Mg2SSe (P-4m2), -2% (001) biaxial strain by DFT-PBE -> mean in-plane stress, positive in tension -1.069 GPa
LiCaGa (P-6m2), -2.4% (0001) biaxial strain by DFT (r2SCAN) -> mean in-plane stress, positive in tension -1.996 GPa
Ge3Si3N8 (R3), -1% biaxial strain in the (0001) plane by DFT-PBE -> mean in-plane stress, positive in tension -5.070 GPa
SnSi3O8 (C2), (001) in-plane biaxial strain of +3%, no out-of-plane cell relaxation by MACE-MPA-0 (machine-learned potential) -> mean in-plane stress, positive in tension 2.928 GPa
Ag2PdO2 (Immm), (001) in-plane biaxial strain of +3.6%, no out-of-plane cell relaxation by DFT-PBE -> mean in-plane stress, positive in tension 7.256 GPa
W3MoS4Te4 (P3m1), -2% biaxial strain in the (0001) plane by rev-vdW-DF2 -> mean in-plane stress, positive in tension -4.649 GPa
Ru5Cu2Al7 (P4/mmm), +2.4% biaxial strain in the (001) plane, other dimensions held by DFT (r2SCAN) -> mean in-plane stress, positive in tension 9.638 GPa
ScRuGe (P-62m), -2.4% (0001) biaxial strain by DFT (r2SCAN) -> mean in-plane stress, positive in tension -6.528 GPa
Ba2SrPbO (P4/mmm), +2.4% (001) biaxial strain by DFT-PBE -> mean in-plane stress, positive in tension 1.219 GPa
zinc-blende ZnSe, +2% (111) biaxial strain by WC (remark: doubtful) -> mean in-plane stress, positive in tension 2.422 GPa
Hg2ZnTe3 (C2), -1% biaxial strain in the (001) plane by Stillinger-Weber (force field) (remark: doubtful: it relaxed to a cell whose proportions differ from the given one's by over 8%) -> mean in-plane stress, positive in tension -0.066 GPa
TiSiO4 (C2), (001) in-plane biaxial strain of +1.5%, no out-of-plane cell relaxation by DFT-PBEsol -> mean in-plane stress, positive in tension 3.681 GPa
Cd2Zn2Se3Te (Cm), -4.5% (001) biaxial strain by DFT (r2SCAN) -> mean in-plane stress, positive in tension -3.576 GPa
Ga3AsSb2 (I-4m2), -1.5% (001) biaxial strain by LAK -> mean in-plane stress, positive in tension -1.367 GPa
YCu4Al8 (I4/mmm), +1% (100) biaxial strain by DFT-PBE (remark: doubtful) -> mean in-plane stress, positive in tension 1.997 GPa
TiCoCu2 (P4mm), +1.5% (001) biaxial strain by DFT-PBE (remark: doubtful) -> mean in-plane stress, positive in tension 3.982 GPa
AuAg3In (R3m), +0.75% (0001) biaxial strain by DFT-PBEsol -> mean in-plane stress, positive in tension 0.942 GPa
Au3Cu4 (Imm2), -2% (001) biaxial strain by DFT-PBEsol (remark: doubtful) -> mean in-plane stress, positive in tension -2.682 GPa
HfTiO4 (Pmmm), (001) in-plane biaxial strain of +2%, no out-of-plane cell relaxation by DFT (r2SCAN) -> mean in-plane stress, positive in tension 11.63 GPa
double perovskite Sr2ZnWO6 (P21/c), (001) in-plane biaxial strain of +2%, no out-of-plane cell relaxation by DFT (LDA) -> mean in-plane stress, positive in tension 6.298 GPa
CoNiB2 (Amm2), +3% biaxial strain in the (001) plane by DFT-PBEsol (remark: doubtful) -> mean in-plane stress, positive in tension 13.51 GPa
Y3Sc4N7 (Cm), -3% (001) biaxial strain by DFT (r2SCAN) -> mean in-plane stress, positive in tension -14.33 GPa
Hf2NiCu (Amm2), -1% (001) biaxial strain by DFT-PBEsol (remark: doubtful) -> mean in-plane stress, positive in tension -2.318 GPa
LaSiGeTaO8 (I-4m2), (100) in-plane biaxial strain of +1.5%, no out-of-plane cell relaxation by DFT-PBEsol -> mean in-plane stress, positive in tension 6.949 GPa
CrPt2CoO4 (C2/m), (001) in-plane biaxial strain of +1.5%, no out-of-plane cell relaxation by DFT-PBEsol -> mean in-plane stress, positive in tension 9.074 GPa
tetragonal GeO2, (001) in-plane biaxial strain of +2%, no out-of-plane cell relaxation by DFT-PBEsol -> mean in-plane stress, positive in tension 8.383 GPa
Fe2Si3 (P-4c2), (001) in-plane biaxial strain of +2.25%, no out-of-plane cell relaxation by DFT-PBEsol -> mean in-plane stress, positive in tension 10.33 GPa
TiCoSi (P-62m), +1% (0001) biaxial strain by DFT-PBEsol (remark: doubtful) -> mean in-plane stress, positive in tension 2.695 GPa
AuAg9In2 (P4/mmm), -1.2% (100) biaxial strain by DFT-PBEsol -> mean in-plane stress, positive in tension -1.714 GPa
Sc5InN6 (Cmmm), +2% (100) biaxial strain by DFT (r2SCAN) -> mean in-plane stress, positive in tension 7.489 GPa
Ba3Ti2SnO9 (Cmmm), (001) in-plane biaxial strain of +2%, no out-of-plane cell relaxation by DFT-PBE -> mean in-plane stress, positive in tension 6.397 GPa
Ta2W2MoN5 (P3m1), +2.4% (0001) biaxial strain by DFT-PBEsol -> mean in-plane stress, positive in tension 15.67 GPa